We ran PBEsol on Cr3GaC2 (P63/mmc) and found that its ΔE_f is -0.12 eV atom⁻¹.
We ran band alignment in G0W0 (on r2SCAN's bands) on tetragonal BaTe3 (100) (P-421m, #113) and found that its ionisation energy of the most stable surface (G₀W₀) is 6.11 eV and its depth of the G0W0 conduction band minimum below the vacuum level at the most stable surface is 4.46 eV.
We ran r²SCAN on Li2PdGa (F-43m) and found that its elastic shear modulus is 31 GPa and its Young's modulus is 82 GPa.
We ran r2SCAN+D4 on orthorhombic TiTe5 (Cmcm, #63) and found that its D_calc is 5.87 g/cc, its decomposition energy ΔE_d (compound minus competing phases) is 4 meV per atom and its DOS(E_F) is 0.10 per eV per atom.
When tetragonal Na5SnBi4 (P4/mmm, #123) is calculated with r2SCAN+rVV10, the D_calc is 6.50 g/cc, the decomposition energy ΔE_d (compound minus competing phases) is 24 meV per atom, the E_coh is 2.28 eV atom⁻¹ and the DOS(E_F) is 0.38 per eV per atom.
When tetragonal Ba3Ge2O7 (I4/mmm, #139) is calculated with r²SCAN, the cell volume per atom is 13.7 Å3/atom.
When Tl2MgSiSe4 (I-42m) is calculated with derived from a search for surface states (r2SCAN+rVV10), the surface-to-bulk band gap ratio (semilocal DFT) is 100 %.
We ran r²SCAN on hexagonal CaZn2In (P63/mmc, #194) and found that its ΔE_f is -0.19 eV atom⁻¹.